DFT results

| Crystal | Symmetry | Theory | Result |
|---|---|---|---|
| Si2IBr | P3m1 | r2SCAN+D4 | magnitude of the exchange splitting of the valence band edge 0.00 eV |
| ScCuSeS | C2/m, #12 | a calculation of effective masses (r2SCAN on HSE06's structure, without spin-orbit coupling) | magnitude of the exchange splitting of the valence band edge 0.00 eV; larger of mean me* and mean mh* at the r²SCAN level 1.11 m₀ |
| wurtzite cadmium monoxide | - | a calculation of effective masses (r2SCAN on HSE06's structure, without spin-orbit coupling) | magnitude of the exchange splitting of the valence band edge 0.00 eV; larger of mean me* and mean mh* at the r²SCAN level 1.69 m₀ |
| Mg3K2SiP4 | C222, #21 | a calculation of effective masses (r2SCAN on HSE06's structure, without spin-orbit coupling) | magnitude of the exchange splitting of the valence band edge 0.00 eV; larger of mean me* and mean mh* at the r²SCAN level 0.89 m₀ |
| BiSr2SbO6 | P21/c, #14 | a calculation of effective masses (r2SCAN on HSE06's structure, without spin-orbit coupling) | magnitude of the exchange splitting of the valence band edge 0.00 eV |
| double perovskite YBa2SbO6 | - | a calculation of effective masses (r2SCAN on HSE06's structure, without spin-orbit coupling) | magnitude of the exchange splitting of the valence band edge 0.00 eV |
| Zn2P2Se6 (zinc phosphorus triselenide) | P-31c, #163 | a calculation of effective masses (r2SCAN on HSE06+D3's structure, without spin-orbit coupling) | magnitude of the exchange splitting of the valence band edge 0.00 eV |
| InRhK2H6 | R-3m, #166 | a calculation of effective masses (r2SCAN on HSE06's structure, without spin-orbit coupling) | magnitude of the exchange splitting of the valence band edge 0.00 eV; larger of mean me* and mean mh* at the r²SCAN level 0.73 m₀ |
| spinel zinc gallium oxide | Fd-3m, #227 | a calculation of effective masses (r2SCAN on HSE06's structure, without spin-orbit coupling) | magnitude of the exchange splitting of the valence band edge 0.00 eV |
| SrCu2GeSe4 | Ama2 | a calculation of effective masses (r2SCAN on HSE06's structure, without spin-orbit coupling) | magnitude of the exchange splitting of the valence band edge 0.00 eV; larger of mean me* and mean mh* at the r²SCAN level 1.08 m₀ |
| InYSb2O8 | P-31m, #162 | a calculation of effective masses (r2SCAN on HSE06's structure, without spin-orbit coupling) | magnitude of the exchange splitting of the valence band edge 0.00 eV |
| BiCuOS (bismuth copper oxysulfide) | P4/nmm, #129 | a calculation of effective masses (r2SCAN on HSE06's structure, without spin-orbit coupling) | magnitude of the exchange splitting of the valence band edge 0.00 eV; larger of mean me* and mean mh* at the r²SCAN level 1.02 m₀ |
| GaSCl | Pnnm, #58 | r2SCAN+D4 | magnitude of the exchange splitting of the valence band edge 0.00 eV |
| SnPbI4 | C2/m, #12 | a calculation of effective masses (r2SCAN on HSE06+D3's structure, without spin-orbit coupling) | magnitude of the exchange splitting of the valence band edge 0.00 eV |
| CdGeO3 (cadmium metagermanate) | C2/c, #15 | a calculation of effective masses (r2SCAN on HSE06's structure, without spin-orbit coupling) | magnitude of the exchange splitting of the valence band edge 0.00 eV |
| Ba3SeS2 | P-3m1, #164 | a calculation of effective masses (r2SCAN on HSE06's structure, without spin-orbit coupling) | magnitude of the exchange splitting of the valence band edge 0.00 eV |
| SnS (stannous sulfide) | Pnma, #62 | a calculation of effective masses (r2SCAN on HSE06+D3's structure, without spin-orbit coupling) | magnitude of the exchange splitting of the valence band edge 0.00 eV |
| BaSrO2 | I41/amd | a calculation of effective masses (r2SCAN on HSE06's structure, without spin-orbit coupling) | magnitude of the exchange splitting of the valence band edge 0.00 eV |
| delafossite AgAlO2 | R-3m | a calculation of effective masses (r2SCAN on HSE06's structure, without spin-orbit coupling) | magnitude of the exchange splitting of the valence band edge 0.00 eV |
| KLiCd3O4 | Cm | a calculation of effective masses (r2SCAN on HSE06's structure, without spin-orbit coupling) | magnitude of the exchange splitting of the valence band edge 0.00 eV; larger of mean me* and mean mh* at the r²SCAN level 3.04 m₀ |
| TlSbI4 | P21, #4 | a calculation of effective masses (r2SCAN on HSE06+D3's structure, without spin-orbit coupling) | magnitude of the exchange splitting of the valence band edge 0.00 eV |
| ZrCu2SeS2 | Pmma, #51 | a calculation of effective masses (r2SCAN on HSE06's structure, without spin-orbit coupling) | magnitude of the exchange splitting of the valence band edge 0.00 eV; larger of mean me* and mean mh* at the r²SCAN level 0.47 m₀ |
| β-lithium metagallate | - | a calculation of effective masses (r2SCAN on HSE06's structure, without spin-orbit coupling) | magnitude of the exchange splitting of the valence band edge 0.00 eV |
| LuMg2SbO6 | R3 | a calculation of effective masses (r2SCAN on HSE06's structure, without spin-orbit coupling) | magnitude of the exchange splitting of the valence band edge 0.00 eV |
| AgSbI4 | C2/m, #12 | a calculation of effective masses (r2SCAN on HSE06+D3's structure, without spin-orbit coupling) | magnitude of the exchange splitting of the valence band edge 0.00 eV |
| NaSbO2 (sodium metaantimonite) | C2/c, #15 | a calculation of effective masses (r2SCAN on HSE06's structure, without spin-orbit coupling) | magnitude of the exchange splitting of the valence band edge 0.00 eV |
| GaAuS3 | Pmma, #51 | a calculation of effective masses (r2SCAN on HSE06+D3's structure, without spin-orbit coupling) | magnitude of the exchange splitting of the valence band edge 0.00 eV |
| ordered Sr0.5Ca0.5O | R-3m, #166 | a calculation of effective masses (r2SCAN on HSE06's structure, without spin-orbit coupling) | magnitude of the exchange splitting of the valence band edge 0.00 eV |
| CdGa2SiAs4 | I-42m | a calculation of effective masses (r2SCAN on HSE06's structure, without spin-orbit coupling) | magnitude of the exchange splitting of the valence band edge 0.00 eV; larger of mean me* and mean mh* at the r²SCAN level 0.36 m₀ |
| GaSe | P-3m1 | a calculation of effective masses (r2SCAN on HSE06+D3's structure, without spin-orbit coupling) | magnitude of the exchange splitting of the valence band edge 0.00 eV |
| AlTlLi2S4 | I-4, #82 | a calculation of effective masses (r2SCAN on HSE06's structure, without spin-orbit coupling) | magnitude of the exchange splitting of the valence band edge 0.00 eV |
| Ga5Cu3As2Se6 | P-42m, #111 | a calculation of effective masses (r2SCAN on HSE06's structure, without spin-orbit coupling) | magnitude of the exchange splitting of the valence band edge 0.00 eV; larger of mean me* and mean mh* at the r²SCAN level 0.81 m₀ |